formula, system, theory, remark, result
hydroxylated α-cristobalite SiO2(101) with 4.9 single silanols per nm², "reaction O-WCl4* + AlHMe2 → O-WHCl3* + AlMe2Cl (ligand swap with a co-reactant; following O-H* + WCl5 → O-WCl4* + HCl; the grafted W is bonded to one O and one OH of the surface), 1.63 nm² surface cell", transition-state theory on r2SCAN+rVV10, not checked against measurements; the products lie above the transition state, "log₁₀ of the first-order rate constant for reaction from the adsorbed state, in s⁻¹, at 100 °C 9.6; log₁₀ of the first-order rate constant for reaction from the adsorbed state, in s⁻¹, at 200 °C 10.1; log₁₀ of the first-order rate constant for reaction from the adsorbed state, in s⁻¹, at 300 °C 10.5; log₁₀ of the first-order rate constant for reaction from the adsorbed state, in s⁻¹, at 400 °C 10.7"
otherwise H-terminated Si(001)-(2×1), "reaction F* + H* → HF(g) (recombinative desorption) at the two atoms of one dimer (Ge-F and Ge-H), 2.36 nm² surface cell", transition-state theory on rev-vdW-DF2//r2SCAN+rVV10, r2SCAN+rVV10 missed its lab check on barriers, "decadic logarithm of the kinetic constant for passing over the barrier, k in s⁻¹, at 400 °C 1.5; decadic logarithm of the kinetic constant for passing over the barrier, k in s⁻¹, at 600 °C 4.2; decadic logarithm of the kinetic constant for passing over the barrier, k in s⁻¹, at 800 °C 5.9; decadic logarithm of the kinetic constant for passing over the barrier, k in s⁻¹, at 1000 °C 7.1"
H-covered Si(001)-2×1, "reaction Si3H8(g) + H* → Si2H5* + SiH4(g) (exchange with a surface group; the molecule's Si atom gives one of its own H atoms to the leaving group, and takes the surface's) at a surface Si atom, 2.36 nm² surface cell", transition-state theory on r2SCAN+rVV10, not checked against measurements, "log₁₀ of the first-order rate constant for reaction from the adsorbed state, in s⁻¹, at 800 °C 4.9; log₁₀ of the first-order rate constant for reaction from the adsorbed state, in s⁻¹, at 1000 °C 6.1"